{"formula": "As3N5", "sg": "C2/c", "xc": "PBEsol", "volume [Å³/atom]": 15.4}
{"formula": "Al2NbVO8", "sg": "Pmma", "case": "(001)-plane biaxial strain: +2.4%, cell clamped out of plane", "xc": "r2SCAN", "remark": "doubtful", "mean electron effective mass [m_e]": 4.33}
{"formula": "C3Se2", "sg": "Cmce", "case": "fixed C3S2 cell", "xc": "r2SCAN+D3(BJ)", "remark": "doubtful", "mean electron effective mass [m_e]": 0.97}
{"formula": "Zr2RuPt3Si4", "sg": "P-4m2", "case": "at 15 gigapascals", "xc": "LAK", "density of states within about 0.2 eV of the Fermi level [states/eV per atom]": 0.312}
{"formula": "Ta2ReS4Se2", "sg": "P3m1", "xc": "r2SCAN+D3(BJ)", "density [g/cm³]": 7.636, "mean distance to the nearest neighbour [Å]": 2.479, "lattice constant a [Å]": 3.336, "lattice constant c [Å]": 18.83, "mean distance from the Re site to its 6 nearest neighbours [Å]": 2.504}
{"formula": "BaSiSb2O8", "sg": "C2/m", "case": "fixed BaSiP2O8 cell", "xc": "mBJ", "remark": "doubtful", "hole mass (harmonic mean over directions) [m_e]": 1.714}
{"formula": "Cu2HgSiS4", "sg": "I-42m", "case": "at 6 gigapascals", "xc": "r2SCANh", "calculated smallest direct gap [eV]": 1.634}
{"formula": "Ni6Pd2Sn3Sb", "sg": "Pmm2", "case": "uniaxial strain ∥ [001]: +0.5%", "xc": "LDA", "density of states within about 0.4 eV of the Fermi level [states/eV per atom]": 0.656}
{"formula": "In3Al3P2Sb3As", "sg": "P1", "xc": "HSE06", "calculated band gap [eV]": 1.10}
{"formula": "BaCdAsF", "sg": "P4/nmm", "case": "+1.5% uniaxial strain along [001], other dimensions held", "xc": "r2SCAN", "mean electron effective mass [m_e]": 0.26}
{"formula": "MnFeHfSi2", "sg": "I-4m2", "xc": "LDA", "orbital moment of the most magnetic element [μB]": 0.031, "Poisson's ratio (Hill average)": 0.334, "longitudinal speed of sound in a polycrystal [km/s]": 5.933, "transverse speed of sound in a polycrystal [km/s]": 2.961, "elastic Debye temperature [K]": 418.5}
{"formula": "Ti6RhPd", "sg": "Pm-3", "xc": "r2SCAN", "formation energy [eV/atom]": -0.39}
{"formula": "InSnSb", "sg": "P63mc", "xc": "TM", "formation energy [eV/atom]": -0.02}
{"formula": "C7H5P", "sg": "Pc", "case": "uniaxial strain ∥ [010]: -0.5%", "xc": "HSE06+BSE", "energy of the lowest bright exciton [eV]": 2.835}
{"formula": "Ba2LaAcO4Br2", "sg": "Amm2", "xc": "PBEsol", "volume [Å³/atom]": 23.9}
{"formula": "YAuOS", "sg": "Cmme", "xc": "SevenNet-l3i5 (machine-learned potential)", "bulk modulus [GPa]": 95}
{"formula": "NiGaSe2", "sg": "Pmm2", "xc": "PBEsol+DMFT", "largest lasting moment of a d shell in the paramagnet [μB]": 0.891, "largest instantaneous moment of a d shell [μB]": 1.036}
{"formula": "MgSnS3", "sg": "C2/c", "xc": "r2SCAN0", "calculated band gap [eV]": 3.04}
{"formula": "SrSn3Ti4O12", "sg": "Amm2", "case": "at 16 gigapascals", "xc": "PBEsol", "volume [Å³/atom]": 11.1}
{"formula": "LiH3N3C3S3Cl", "sg": "R3m", "xc": "PBEsol", "remark": "doubtful", "mean electron effective mass [m_e]": 1.57}
{"formula": "Ba4Bi2Se", "sg": "I4/mmm", "xc": "mBEEF", "hole mass (harmonic mean over directions) [m_e]": 0.381}
{"formula": "NaLi3Au4Br8", "sg": "R-3m", "case": "-1.2% biaxial strain in the (0001) plane", "xc": "PET-MAD-S 1.6 (machine-learned potential)", "volume [Å³/atom]": 27.4}
{"formula": "Mg4CoSTe4", "sg": "I-4", "xc": "AM05", "calculated band gap [eV]": 0.46}
{"formula": "InGaPAs", "sg": "Pmm2", "case": "(001) biaxial strain, ε = +1.6%", "xc": "PBEsol", "energy relative to the unstrained cell [meV/atom]": 3.546, "mean in-plane stress, positive in tension [GPa]": 1.495}
{"formula": "Sc2GeTe", "sg": "P3m1", "case": "P3m1 ordered phase, 25% dissimilar pairs", "xc": "LDA", "density of states within about 0.4 eV of the Fermi level [states/eV per atom]": 0.522}
{"formula": "Ta6FeP2", "sg": "P-62m", "case": "[1-100], [11-20] shear strain component = +2.25%", "xc": "vdW-DF-cx", "calculated band gap [eV]": 0.00}
{"formula": "Y3GeS2", "sg": "C2/c", "xc": "MACE-MPA-0 (machine-learned potential)", "bulk modulus [GPa]": 76}
{"formula": "CrHgTe4", "sg": "P2/m", "xc": "PBEsol", "formation energy [eV/atom]": -0.05}
{"formula": "ZrTiGe2O8", "sg": "I-4", "case": "+2.4% biaxial strain in the (001) plane, other dimensions held", "xc": "PBEsol", "remark": "doubtful", "mean electron effective mass [m_e]": 6.71}
{"formula": "Sc2SbPO6", "sg": "R3m", "xc": "r2SCAN", "volume [Å³/atom]": 14.6}
{"formula": "Cd2Mg2SeTe3", "sg": "P3m1", "xc": "MACE-MPA-0 (machine-learned potential)", "bulk modulus [GPa]": 35}
{"formula": "Mo2CoAg", "sg": "Pmm2", "xc": "EAM (force field)", "remark": "without LO-TO splitting", "highest zone-center phonon frequency [cm-1]": 210}